First-principles data

NiB2S4O16 [C2/c, monoclinic]
functional: r²SCAN+U
F_vib including zero-point energy at 50 K: 109 meV atom⁻¹
F_vib including zero-point energy at 100 K: 107 meV atom⁻¹
F_vib including zero-point energy at 200 K: 101 meV atom⁻¹
F_vib including zero-point energy at 298 K: 89 meV atom⁻¹
F_vib including zero-point energy at 600 K: 23 meV atom⁻¹
F_vib including zero-point energy at 1000 K: -111 meV atom⁻¹

LaCeN2 [R-3m, rhombohedral]
functional: r²SCAN
F_vib including zero-point energy at 50 K: 37 meV atom⁻¹
F_vib including zero-point energy at 100 K: 35 meV atom⁻¹
F_vib including zero-point energy at 200 K: 19 meV atom⁻¹
F_vib including zero-point energy at 298 K: -6 meV atom⁻¹
F_vib including zero-point energy at 600 K: -127 meV atom⁻¹
F_vib including zero-point energy at 1000 K: -345 meV atom⁻¹

ZnMnSn2O6 [R3, rhombohedral]
functional: r²SCAN+U
F_vib including zero-point energy at 50 K: 63 meV atom⁻¹
F_vib including zero-point energy at 100 K: 62 meV atom⁻¹
F_vib including zero-point energy at 200 K: 53 meV atom⁻¹
F_vib including zero-point energy at 298 K: 36 meV atom⁻¹
F_vib including zero-point energy at 600 K: -52 meV atom⁻¹
F_vib including zero-point energy at 1000 K: -225 meV atom⁻¹

TlCuHfSe3 [Cmcm, orthorhombic]
functional: r²SCAN
F_vib including zero-point energy at 50 K: 20 meV atom⁻¹
F_vib including zero-point energy at 100 K: 12 meV atom⁻¹
F_vib including zero-point energy at 200 K: -17 meV atom⁻¹
F_vib including zero-point energy at 298 K: -57 meV atom⁻¹
F_vib including zero-point energy at 600 K: -226 meV atom⁻¹
F_vib including zero-point energy at 1000 K: -509 meV atom⁻¹

Ba2GeS3F2 [Pnma, orthorhombic]
functional: r²SCAN
F_vib including zero-point energy at 50 K: 35 meV atom⁻¹
F_vib including zero-point energy at 100 K: 31 meV atom⁻¹
F_vib including zero-point energy at 200 K: 13 meV atom⁻¹
F_vib including zero-point energy at 298 K: -15 meV atom⁻¹
F_vib including zero-point energy at 600 K: -143 meV atom⁻¹
F_vib including zero-point energy at 1000 K: -373 meV atom⁻¹

RbNF6 [R-3, rhombohedral]
functional: r²SCAN
F_vib including zero-point energy at 50 K: 58 meV atom⁻¹
F_vib including zero-point energy at 100 K: 54 meV atom⁻¹
F_vib including zero-point energy at 200 K: 37 meV atom⁻¹
F_vib including zero-point energy at 298 K: 14 meV atom⁻¹
F_vib including zero-point energy at 600 K: -97 meV atom⁻¹
F_vib including zero-point energy at 1000 K: -300 meV atom⁻¹

Au4SnP10 [R3m, rhombohedral]
functional: r²SCAN
F_vib including zero-point energy at 50 K: 44 meV atom⁻¹
F_vib including zero-point energy at 100 K: 39 meV atom⁻¹
F_vib including zero-point energy at 200 K: 22 meV atom⁻¹
F_vib including zero-point energy at 298 K: -5 meV atom⁻¹
F_vib including zero-point energy at 600 K: -128 meV atom⁻¹
F_vib including zero-point energy at 1000 K: -349 meV atom⁻¹

AgAlTeS [Cc, monoclinic]
functional: r²SCAN+rVV10
F_vib including zero-point energy at 50 K: 33 meV atom⁻¹
F_vib including zero-point energy at 100 K: 27 meV atom⁻¹
F_vib including zero-point energy at 200 K: 5 meV atom⁻¹
F_vib including zero-point energy at 298 K: -28 meV atom⁻¹
F_vib including zero-point energy at 600 K: -171 meV atom⁻¹
F_vib including zero-point energy at 1000 K: -419 meV atom⁻¹

Ba2CuTaO6 [Fm-3m, cubic]
functional: r²SCAN
F_vib including zero-point energy at 50 K: 55 meV atom⁻¹
F_vib including zero-point energy at 100 K: 53 meV atom⁻¹
F_vib including zero-point energy at 200 K: 42 meV atom⁻¹
F_vib including zero-point energy at 298 K: 23 meV atom⁻¹
F_vib including zero-point energy at 600 K: -75 meV atom⁻¹
F_vib including zero-point energy at 1000 K: -262 meV atom⁻¹

TlNbB2O6 [Pna21]
functional: r²SCAN
F_vib including zero-point energy at 50 K: 93 meV atom⁻¹
F_vib including zero-point energy at 100 K: 90 meV atom⁻¹
F_vib including zero-point energy at 200 K: 78 meV atom⁻¹
F_vib including zero-point energy at 298 K: 59 meV atom⁻¹
F_vib including zero-point energy at 600 K: -29 meV atom⁻¹
F_vib including zero-point energy at 1000 K: -196 meV atom⁻¹

Li2In2SiS6 [Cc, monoclinic]
functional: r²SCAN
F_vib including zero-point energy at 50 K: 44 meV atom⁻¹
F_vib including zero-point energy at 100 K: 41 meV atom⁻¹
F_vib including zero-point energy at 200 K: 25 meV atom⁻¹
F_vib including zero-point energy at 298 K: 1 meV atom⁻¹
F_vib including zero-point energy at 600 K: -116 meV atom⁻¹
F_vib including zero-point energy at 1000 K: -328 meV atom⁻¹

Cu2ScO4 [I41/a]
functional: r²SCAN
F_vib including zero-point energy at 50 K: 68 meV atom⁻¹
F_vib including zero-point energy at 100 K: 67 meV atom⁻¹
F_vib including zero-point energy at 200 K: 60 meV atom⁻¹
F_vib including zero-point energy at 298 K: 46 meV atom⁻¹
F_vib including zero-point energy at 600 K: -33 meV atom⁻¹
F_vib including zero-point energy at 1000 K: -194 meV atom⁻¹

Rb2Cd(CO3)2 [R-3m, rhombohedral]
functional: r²SCAN
F_vib including zero-point energy at 50 K: 86 meV atom⁻¹
F_vib including zero-point energy at 100 K: 83 meV atom⁻¹
F_vib including zero-point energy at 200 K: 68 meV atom⁻¹
F_vib including zero-point energy at 298 K: 47 meV atom⁻¹
F_vib including zero-point energy at 600 K: -52 meV atom⁻¹
F_vib including zero-point energy at 1000 K: -235 meV atom⁻¹

ordered Hf0.875Zr0.125O2 [I-4m2, tetragonal]
functional: r²SCAN
F_vib including zero-point energy at 50 K: 67 meV atom⁻¹
F_vib including zero-point energy at 100 K: 65 meV atom⁻¹
F_vib including zero-point energy at 200 K: 54 meV atom⁻¹
F_vib including zero-point energy at 298 K: 37 meV atom⁻¹
F_vib including zero-point energy at 600 K: -53 meV atom⁻¹
F_vib including zero-point energy at 1000 K: -227 meV atom⁻¹

Cu3Si [I4/mmm, tetragonal]
functional: r²SCAN
F_vib including zero-point energy at 50 K: 34 meV atom⁻¹
F_vib including zero-point energy at 100 K: 32 meV atom⁻¹
F_vib including zero-point energy at 200 K: 16 meV atom⁻¹
F_vib including zero-point energy at 298 K: -11 meV atom⁻¹
F_vib including zero-point energy at 600 K: -134 meV atom⁻¹
F_vib including zero-point energy at 1000 K: -358 meV atom⁻¹

Ca2Sn3O8 [P63mc, hexagonal]
functional: r²SCAN
F_vib including zero-point energy at 50 K: 65 meV atom⁻¹
F_vib including zero-point energy at 100 K: 64 meV atom⁻¹
F_vib including zero-point energy at 200 K: 55 meV atom⁻¹
F_vib including zero-point energy at 298 K: 39 meV atom⁻¹
F_vib including zero-point energy at 600 K: -47 meV atom⁻¹
F_vib including zero-point energy at 1000 K: -216 meV atom⁻¹

Sr2Fe3O3Se2 [Pbam, orthorhombic]
functional: r²SCAN
F_vib including zero-point energy at 50 K: 38 meV atom⁻¹
F_vib including zero-point energy at 100 K: 35 meV atom⁻¹
F_vib including zero-point energy at 200 K: 19 meV atom⁻¹
F_vib including zero-point energy at 298 K: -8 meV atom⁻¹
F_vib including zero-point energy at 600 K: -131 meV atom⁻¹
F_vib including zero-point energy at 1000 K: -353 meV atom⁻¹

Ba2InBiO [P21/m, monoclinic]
functional: r²SCAN+rVV10
F_vib including zero-point energy at 50 K: 22 meV atom⁻¹
F_vib including zero-point energy at 100 K: 15 meV atom⁻¹
F_vib including zero-point energy at 200 K: -14 meV atom⁻¹
F_vib including zero-point energy at 298 K: -54 meV atom⁻¹
F_vib including zero-point energy at 600 K: -221 meV atom⁻¹
F_vib including zero-point energy at 1000 K: -501 meV atom⁻¹

Ca3TeO6 [P21/c, monoclinic]
functional: r²SCAN
F_vib including zero-point energy at 50 K: 65 meV atom⁻¹
F_vib including zero-point energy at 100 K: 63 meV atom⁻¹
F_vib including zero-point energy at 200 K: 55 meV atom⁻¹
F_vib including zero-point energy at 298 K: 38 meV atom⁻¹
F_vib including zero-point energy at 600 K: -48 meV atom⁻¹
F_vib including zero-point energy at 1000 K: -218 meV atom⁻¹

BiCuOSe [P4/nmm, tetragonal]
functional: r²SCAN
F_vib including zero-point energy at 50 K: 30 meV atom⁻¹
F_vib including zero-point energy at 100 K: 24 meV atom⁻¹
F_vib including zero-point energy at 200 K: 0.0 meV atom⁻¹
F_vib including zero-point energy at 298 K: -34 meV atom⁻¹
F_vib including zero-point energy at 600 K: -181 meV atom⁻¹
F_vib including zero-point energy at 1000 K: -436 meV atom⁻¹

Tb2Pd2Pb [P4/mbm, tetragonal]
functional: r²SCAN
F_vib including zero-point energy at 50 K: 15 meV atom⁻¹
F_vib including zero-point energy at 100 K: 7 meV atom⁻¹
F_vib including zero-point energy at 200 K: -25 meV atom⁻¹
F_vib including zero-point energy at 298 K: -69 meV atom⁻¹
F_vib including zero-point energy at 600 K: -248 meV atom⁻¹
F_vib including zero-point energy at 1000 K: -546 meV atom⁻¹

SrAl2Ge2O8 [P-3, trigonal]
functional: r²SCAN
F_vib including zero-point energy at 50 K: 79 meV atom⁻¹
F_vib including zero-point energy at 100 K: 77 meV atom⁻¹
F_vib including zero-point energy at 200 K: 68 meV atom⁻¹
F_vib including zero-point energy at 298 K: 53 meV atom⁻¹
F_vib including zero-point energy at 600 K: -29 meV atom⁻¹
F_vib including zero-point energy at 1000 K: -191 meV atom⁻¹

scheelite-type KIO4
functional: r²SCAN
F_vib including zero-point energy at 50 K: 61 meV atom⁻¹
F_vib including zero-point energy at 100 K: 57 meV atom⁻¹
F_vib including zero-point energy at 200 K: 42 meV atom⁻¹
F_vib including zero-point energy at 298 K: 19 meV atom⁻¹
F_vib including zero-point energy at 600 K: -90 meV atom⁻¹
F_vib including zero-point energy at 1000 K: -290 meV atom⁻¹

WFe2 [P63/mmc, hexagonal]
functional: r²SCAN
F_vib including zero-point energy at 50 K: 38 meV atom⁻¹
F_vib including zero-point energy at 100 K: 36 meV atom⁻¹
F_vib including zero-point energy at 200 K: 21 meV atom⁻¹
F_vib including zero-point energy at 298 K: -4 meV atom⁻¹
F_vib including zero-point energy at 600 K: -123 meV atom⁻¹
F_vib including zero-point energy at 1000 K: -339 meV atom⁻¹